| crystal | space group | theory | calculated largest energy gap near the Fermi level [eV] | calculated energy gap between occupied and unoccupied states [eV] |
|---|---|---|---|---|
| Pb6S5Te | P-3m1 | GGA-PBEsol | 0.294 | 0.294 |